Calculated properties

Calculations on HgBeS2 in I-42d with r2SCAN, without spin-orbit coupling, over all directions yield an electron effective mass of 0.26 m_e.

Calculations on ordered Hg<sub>0.5</sub>Cd<sub>0.5</sub>O in C2/m (carriers: both) with HSE06 with spin-orbit coupling where it matters, over all directions yield an electron effective mass of 0.37 m_e.

With r2SCAN, we obtain for S<sub>4</sub>SnZn<sub>2</sub> in I-42m an electron effective mass of 0.30 m_e.

With r2SCAN, without spin-orbit coupling, over all directions, we obtain for Mg<sub>2</sub>N<sub>3</sub>V in Cmc2<sub>1</sub> an electron effective mass of 1.46 m_e.

With r2SCAN+rVV10, we obtain for AgGaSSe in Cc an electron effective mass of 0.15 m_e.

Calculations on BiS<sub>6</sub>Sc<sub>3</sub> in C2/c with r2SCAN+rVV10 yield an electron effective mass of 0.89 m_e.

Calculations on xenotime-type scandium arsenate with HSE06 with spin-orbit coupling where it matters, over all directions yield an electron effective mass of 0.56 m_e.

With r2SCAN+rVV10, we obtain for cristobalite-type boron arsenate an electron effective mass of 0.65 m_e.

Calculations on Ba2(O2)F2 in C2/m with r2SCAN+rVV10 yield an electron effective mass of 0.92 m_e.

Calculations on mercury(II) thiocyanate (Hg(SCN)<sub>2</sub>) in C2/m with r2SCAN yield an electron effective mass of 0.94 m_e.

Calculations on magnesium zirconate (MgZrO<sub>3</sub>) in R3c with HSE06 with spin-orbit coupling where it matters, over all directions yield an electron effective mass of 1.99 m_e.

With HSE06 with spin-orbit coupling where it matters, over all directions, we obtain for Ga<sub>2</sub>GeN<sub>4</sub>Zn in Pmn2<sub>1</sub> an electron effective mass of 0.22 m_e.

Calculations on La<sub>4</sub>O<sub>4</sub>Se<sub>3</sub> in Amm2 with r2SCAN yield an electron effective mass of 0.27 m_e.

Calculations on lithium aluminum molybdate (LiAlMo<sub>2</sub>O<sub>8</sub>) in P-1 with r2SCAN+rVV10, without spin-orbit coupling, over all directions yield an electron effective mass of 16.35 m_e.

With HSE06 with spin-orbit coupling where it matters, over all directions, we obtain for CuO<sub>3</sub>Ta in Cmcm an electron effective mass of 0.55 m_e.

With HSE06 with spin-orbit coupling where it matters, over all directions, we obtain for Cd<sub>2</sub>MgO<sub>3</sub> in P-3m1 an electron effective mass of 0.23 m_e.

Calculations on AlCdCuTe<sub>3</sub> in C222<sub>1</sub> with r2SCAN, without spin-orbit coupling, over all directions yield an electron effective mass of 0.13 m_e.

With r2SCAN, without spin-orbit coupling, over all directions, we obtain for alpha-Al<sub>4</sub>C<sub>4</sub>Si an electron effective mass of 0.34 m_e.

Calculations on Ba2PrRuO6 in C2/m with r2SCAN+rVV10 yield an electron effective mass of 0.87 m_e.

Calculations on luzonite-type In<sub>0.25</sub>Ga<sub>0.75</sub>N with HSE06 with spin-orbit coupling where it matters, over all directions yield an electron effective mass of 0.17 m_e.

Calculations on calcium tantalum oxynitride (CaTaO<sub>2</sub>N) in Pmc2<sub>1</sub> with HSE06 with spin-orbit coupling where it matters, over all directions yield an electron effective mass of 0.83 m_e.

With HSE06 with spin-orbit coupling where it matters, over all directions, we obtain for GaLuO<sub>3</sub> in P6<sub>3</sub>cm an electron effective mass of 0.37 m_e.

Calculations on CdMg<sub>2</sub>O<sub>3</sub> in P-3m1 with HSE06 with spin-orbit coupling where it matters, over all directions yield an electron effective mass of 0.34 m_e.

With HSE06 with spin-orbit coupling where it matters, over all directions, we obtain for calcium orthogermanate (Ca<sub>2</sub>GeO<sub>4</sub>) in Pnma an electron effective mass of 0.47 m_e.

With r2SCAN+rVV10, we obtain for cubic strontium zirconate in Pm-3m an electron effective mass of 0.54 m_e.

Calculations on SSnTe in P2<sub>1</sub>/c with r2SCAN+rVV10, without spin-orbit coupling, over all directions yield an electron effective mass of 0.62 m_e.

With HSE06 with spin-orbit coupling where it matters, over all directions, we obtain for rhombohedral perovskite AlBiO<sub>3</sub> an electron effective mass of 0.50 m_e.

With HSE06 with spin-orbit coupling where it matters, over all directions, we obtain for In<sub>2</sub>O<sub>5</sub>Zn<sub>2</sub> in R3m an electron effective mass of 0.24 m_e.

Calculations on CaGa<sub>4</sub>O<sub>7</sub> in C2/c with HSE06 with spin-orbit coupling where it matters, over all directions yield an electron effective mass of 0.38 m_e.

Calculations on O<sub>4</sub>Sb<sub>2</sub>Sr in C2/m (carriers: electrons) with HSE06 with spin-orbit coupling where it matters, over all directions yield an electron effective mass of 1.17 m_e.

With r2SCAN+rVV10, without spin-orbit coupling, over all directions, we obtain for CdLu<sub>2</sub>Se<sub>4</sub> in Fd-3m an electron effective mass of 0.21 m_e.

With HSE06 with spin-orbit coupling where it matters, over all directions, we obtain for Ti₆PrSb₇O₂₄ in P1 (remark: without spin-orbit coupling) an electron effective mass of 2.59 m_e.